Crystal	System	Method	Remark	Vertical level above valence band of Si0.75Ge0.25 (charge 0 to -1) [eV]	Relaxation energy after the vertical transition (charge 0 to -1) [eV]	Vertical level above valence band of Si0.75Ge0.25 (charge -1 to 0) [eV]	Relaxation energy after the vertical transition (charge -1 to 0) [eV]	Mass-weighted displacement ΔQ between the charge states (0/-1) [amu^½ Å]
SiO$_{2}$/Si$_{0.75}$Ge$_{0.25}$(110) interface with the Si$_{0.75}$Ge$_{0.25}$ strained to Si	Si dangling bond (backed by three Si, a centre of the Pb family) near the interface, 1.0 Å into the Si0.75Ge0.25 from interface 1	HSE06	one site in one model; this method failed its lab check on Si and SiC	1.01	0.36	0.22	0.43	2.9